DFT results

Task: estimate the HSE06 hybrid DFT result for AlIn$_{4}$Sb$_{4}$As (Imm2).
Answer: theoretical minimum direct band gap 0.472 eV and m$_{h}$* (harmonic average over directions) 0.077 m_0

Task: estimate the r2SCAN+D3(BJ) result for SrCaLi2HfSe5 (Cm).
Answer: average electron effective mass 0.42 m_0

Q: What does DFT-LDA give for orthorhombic ordered Rb0.75K0.25H (Cmmm)?
A: The volume is 22.4 Å3/atom.

Task: estimate the AM05 result for Sr$_{6}$S$_{5}$Se (C2/m) (remark: doubtful: it includes the strain energy of another functional's geometry).
Answer: E$_{f}$ -2.07 eV per atom

Task: estimate the r2SCAN meta-GGA result for rocksalt indium monoarsenide (Fm$\bar{3}$m).
Answer: electronic density of states near the Fermi level (within about 0.4 eV) 0.499 states/eV per atom and largest normal-mode wavenumber at the simulation cell's Brillouin-zone center 171.7 cm^-1

Q: What does r2SCAN meta-GGA give for LiAg3 (Pm-3m) (on the lattice of PtAg3)?
A: The frequency of the lowest Γ-point optical mode (negative values denote imaginary frequencies) is 103.4 cm^-1.

Task: estimate the HSE06 hybrid DFT result for BSi2As (I-42d) (+0.75% biaxial strain in the (001) plane).
Answer: strain perpendicular to the (001) plane -0.479 %

Q: What does HISS+SOC give for La6AsP3Se2 (C2) (+1.6% biaxial strain in the (100) plane)?
A: The theoretical band-gap energy is 0.00 eV.